Simulation summary

With DFT-r2SCAN, we obtain for the substitutional-interstitial Ti-B pair (Ti on the Ru site) in hexagonal Ru (elemental ruthenium) (P63/mmc) (cell with 96 lattice sites, defect–defect distance 4.51 Å, 1 bridging host atom, B 6-fold coordinated to Ru) a shortest B-Ru distance of 2.00 Å.